{"compound": "gaseous ZrMeF3", "system": "name: trifluoro(methyl)zirconium", "method": "G0W0@ωB97X-D3(BJ)//ωB97X-D3(BJ)", "remark": "not checked against measurements", "electron binding energy of occupied level 1, numbered downward from the highest with degenerate levels taken together [eV]": 10.7, "electron binding energy of occupied level 2, numbered downward from the highest with degenerate levels taken together [eV]": 14.4, "electron binding energy of occupied level 3, numbered downward from the highest with degenerate levels taken together [eV]": 15.0, "electron binding energy of occupied level 4, numbered downward from the highest with degenerate levels taken together [eV]": 15.6, "electron binding energy of occupied level 5, numbered downward from the highest with degenerate levels taken together [eV]": 16.0, "electron binding energy of occupied level 6, numbered downward from the highest with degenerate levels taken together [eV]": 22.2}
{"compound": "Si0.5Ge0.5(100) with OH on each dimer's Si and H on its Ge, alternating sides along the row", "system": "recoil ejection of Si(OH) from the surface, kick along the outward normal to the group Si(OH) as a whole, which has 2 Si-Ge and 1 Si-Si bonds to the surface and whose Si lies 2.13 Å below the highest atom, 1.22 nm² cell at 0 K, one trajectory after a recoil of 8.098 eV", "method": "r²SCAN molecular dynamics", "largest displacement of any substrate atom when the Si(OH) fragment breaks free of the surface [Å]": 1.28}
{"compound": "a-In–Ga–Zn–O with cation ratio In:Ga:Zn = 1:4:1", "system": "O atom (bonded to 3 Ga and 1 Zn; 2.80 Å from the defect) at an O vacancy holding one H (charge +1; as H on metal; the missing O was bonded to 2 Ga and 1 Zn; nearest metals Ga at 1.9 Å, Ga at 1.9 Å, Zn at 2.3 Å, Zn at 3.6 Å and Zn at 3.7 Å)", "method": "DFT-r2SCAN", "remark": "not checked against measurements; a learned potential made the glass; without the cell's charged background, about 0.2 eV higher per unit of positive charge; with the core hole its sign may differ", "initial-state O 1s core-level shift (CLS) from the mean O binding energy in the defect-free film [eV]": 0.06, "initial-state oxygen 1s core-electron binding energy minus that of the same atom without the defect [eV]": 0.19}
{"compound": "Ga-Zn-O in the amorphous phase (Ga:Zn at. ratio 1:2)", "system": "Zn atom (bonded to 4 O and 1 H; to 4 O without the defect; 1.73 Å from the defect) at interstitial H (charge -1; as H on metal; nearest metals Zn at 1.6 Å, Zn at 1.7 Å, Zn at 2.0 Å, Zn at 2.7 Å and Zn at 3.4 Å)", "method": "DFT-r2SCAN", "remark": "not checked against measurements; a learned potential made the glass; usually not the lowest form at this charge; without the cell's charged background, about 0.2 eV higher per unit of positive charge; with the core hole its sign may differ", "initial-state Zn 1s core-level shift (CLS) from the mean Zn binding energy in the defect-free film [eV]": 0.03, "initial-state zinc 1s core-electron binding energy minus that of the same atom without the defect [eV]": -0.21}
{"compound": "a-In–Ga–Zn–O with cation ratio In:Ga:Zn = 3:2:1", "system": "O atom (neighbours In at 2.02 Å (which has 4 O), In at 2.07 Å (5 O), In at 2.19 Å (5 O); 2.58 Å from the defect) at an O vacancy (charge +2; the missing O was bonded to 4 In; nearest metals In at 2.3 Å, In at 2.5 Å, In at 2.6 Å, In at 2.9 Å and In at 3.2 Å), 1 eV broadening, energy scale calibrated to ZnO's measured peak", "method": "r²SCAN with half a core hole", "remark": "not checked against measurements; a learned potential made the glass", "σ_peak (O K-edge absorption, 1st of 3 peaks) [Mb]": 1.15, "σ_peak (O K-edge, 2nd of 3 peaks) [Mb]": 0.79, "peak absorption cross section σ_peak at the oxygen K edge (3rd peak out of 3) [Mb]": 0.68}
{"compound": "cuprite (Cu2O)", "system": "substitutional Zn impurity at the Cu site, charge -1, atom: Zn with 2 O at 1.98 Å and 1 Cu at 2.48 Å, part of the defect", "method": "r²SCAN ΔSCF", "remark": "such values missed their lab check, which had only other elements; less sure, as charge may have moved towards the hole", "Zn 2p XPS chemical shift vs. Zn on the Cu site (q = +1) [eV]": -2.37, "final-state component of the Zn 2p CLS (vs. Zn_Cu with q = +1) [eV]": -0.24}
{"compound": "slab model of the orthorhombic Pca21 ZrO2 (001) surface (free-standing, 6 cation layers)", "system": "polar axis c, with 1 × (F⁻ added on the positive face and O replaced by F on the negative face) per 27 Å² cell", "method": "PBEsol on r²SCAN+rVV10 geometries", "remark": "not checked against measurements; rough, as the bare film leaves this phase", "energy change relative to the clean slab per surface charge pair added, with HF uptake and H2O release (negative if favourable) [eV]": -1.361}
{"compound": "a-In–Ga–Zn–O with cation ratio In:Ga:Zn = 2:3:1", "system": "Ga atom (bonded to 4 O; 3.65 Å from the defect) at interstitial H (charge -1; as H on metal; nearest metals Zn at 1.6 Å, Ga at 1.7 Å, Ga at 3.2 Å, Ga at 3.5 Å and Zn at 3.6 Å)", "method": "HSE06 on r²SCAN geometries", "remark": "such values missed their lab check; a learned potential made the glass; usually not the lowest form at this charge", "⁷¹Ga quadrupolar coupling constant C_Q [MHz]": 24.3}